Formula & Symmetry & System & Theory & Remark & Result \\
\hline
bare Si(100), with buckled dimers (p(2×2)) & - & O atom (bonded to C, and to Si of the surface) of intact adsorbed CO2, coverage 0.85 per nm² & r²SCAN on r²SCAN+rVV10 geometries & - & atoms-in-molecules (AIM) charge on O in the ground state -1.31 e; net Bader charge of the core-ionized oxygen atom, core-hole charge included -0.79 e; Bader electron gain ΔN of the adsorbate in response to core ionization (overestimates the transferred charge) 0.40 \\
rock-salt lutetium monotelluride & Fm-3m & r2SCAN structure & r²SCAN with spin–orbit coupling + Boltzmann transport with a constant relaxation time & the same calculation in r2SCAN missed its lab check on Hall coefficients for a constant mean free path; without dispersion, so weakly bound layers or chains may lie too far apart; the lattice has imaginary phonons at 295 K in one or more functionals & ordinary R_H at 295 K (low-field limit, negative if electron-like) -2.44 ×10⁻¹⁰ m³/C \\
bare TiN(100) surface versus an amorphous SiO2 surface with 4.1 OH per nm² & - & initial uptake of WF6 after the inhibitor aniline (100 Pa; a layer with a one-molecule gap in each cell wherever it stays), precursor at 10 Pa & transition-state theory on rev-vdW-DF2//r²SCAN+rVV10 (no better than guessing on published processes) & this method missed its lab check on sticking probabilities; first steps on ideal surfaces, not a film's selectivity; one patch of a glass that a learned potential made; the slab has a lower form; this approach missed its lab check on selectivity; uptake on TiN(100) is rough & log10 of the uptake rate ratio, TiN(100) versus SiO2, 250 °C 5.2; log10 of the uptake rate ratio, TiN(100) versus SiO2, 400 °C 4.4; log10 of the uptake rate ratio, TiN(100) versus SiO2, 550 °C 3.9 \\
a-InGaZnO4 cooled at a rate of 270 × 10¹² K/s & - & Zn atom (bonded to 4 O; 3.41 Å from the defect) at an O vacancy holding one H (charge +1; as H on metal; the missing O was bonded to 1 In and 2 Zn; nearest metals Zn at 1.8 Å, In at 2.2 Å, Zn at 2.3 Å, In at 2.8 Å and Ga at 3.1 Å) & r²SCAN & such values missed their lab check; a learned potential made the glass; includes a lasting rearrangement of the glass & C_Q (e²qQ/h) of ⁶⁷Zn -23.5 MHz; asymmetry parameter η of the electric field gradient tensor 0.26 \\
Ti(NMe2)4 adsorbed on bare W(110) & - & coverage 0.88 per nm², intact & r²SCAN+rVV10 & this method missed its lab check; at best metastable, as a reacted form is lower in r2SCAN+rVV10 & E_slab+ads − E_slab − E_ads,free -3.84 eV \\
P6_3mc AlN & - & stress-free, uniform polarization reversal through the layered hexagonal structure & r²SCAN & not checked against measurements & polarisation switching barrier 234.8 meV per formula unit \\
Si0.5Ge0.5(100), with OH on each dimer's Si and H on its Ge, on alternate sides of the row & - & reaction OH* + BuSH → SBu* + H2O (BuSH = butanethiol), 1.22 nm² cell, gas at 10 Pa & transition-state theory on optB88-vdW//r²SCAN+rVV10 & r2SCAN+rVV10 missed its lab check on sticking probabilities; one random arrangement of the alloy; with estimated vibrations & base-10 logarithm of the per-site net rate in s⁻¹ at 150 °C, assuming no competing reactions -9.3; base-10 logarithm of the per-site net rate in s⁻¹ at 250 °C, assuming no competing reactions -7.8; base-10 logarithm of the per-site net rate in s⁻¹ at 350 °C, assuming no competing reactions -6.8; base-10 logarithm of the per-site net rate in s⁻¹ at 450 °C, assuming no competing reactions -6.0 \\
monoclinic hafnium dioxide & - & lithium-on-hafnium substitution, net spin 1 μB at charge 0 and 0 μB at charge -1 & r²SCAN & such energies were too low in their lab check & vertical emission energy for radiative capture of an electron by the defect in charge state 0 2.47 eV \\
surface of dried amorphous SiO2, with exposed Si atoms under strain and 1.4 free OH per square nanometre & - & surface O atom (bonded to H and Si; 0.8 Å below the adsorbate-free surface's top heavy atom) beside reacted hexafluoroacetylacetone (enol) (split into C5HF6O2 (on Si) and H (on O)), coverage 0.69 per nm² & r²SCAN on r²SCAN+rVV10 geometries & one small patch, and a learned potential made the glass; the surface is metastable, as it has a lower form; other products may be lower & atoms-in-molecules (AIM) charge on O in the ground state -1.49 e; net Bader charge of the core-ionized oxygen atom, core-hole charge included -0.90 e \\
bixbyite indium sesquioxide & Ia-3 & fluorine-on-oxygen substitution complexed with an indium vacancy, charge -2, on the In site with 6 O at 2.18 Å, atom: F with 3 In at 2.15 to 2.35 Å and 2 O at 2.71 Å, part of the defect & r²SCAN ΔSCF & such values missed their lab check, which had only other elements & F 1s core-level binding energy shift relative to substitutional F on the O site in charge state +1 -1.55 eV; initial-state term of ΔE_B(F 1s) (reference: F on the O site, defect charge +1) -1.67 eV; final-state component of the F 1s CLS (vs. F_O with q = +1) 0.12 eV \\
4H-SiC & P63mc & P on C's site next to a vacancy of C, 4H polytype, charge +2, spin 1/2, on the quasi-cubic site of C and the quasi-cubic site of C, about C1 symmetry, nucleus: Si with 3 C at 1.84 to 1.88 Å, 3.23 Å from the atom with the most spin & PBEsol on HSE06 geometries & the isotropic part lacks core polarization & isotropic hyperfine constant a(²⁹Si) -80.8 MHz; anisotropic ²⁹Si hyperfine constant b (A∥ = a + 2b) -17.5 MHz \\
complex formation step C7H6N2 + [Ru(H2O)6]³⁺ ⇌ [Ru(C7H6N2)(H2O)5]³⁺ + H2O in aqueous medium & - & ligand, in any protonation state: benzimidazole & PBE0-D3(BJ)/SMD//B3LYP-D4 with no outer waters & the same calculation in ωB97M-V/SMD missed its lab check; the method's mean absolute error on like measurements is 8.8 log units & log K for binding at 25 °C 11.8 \\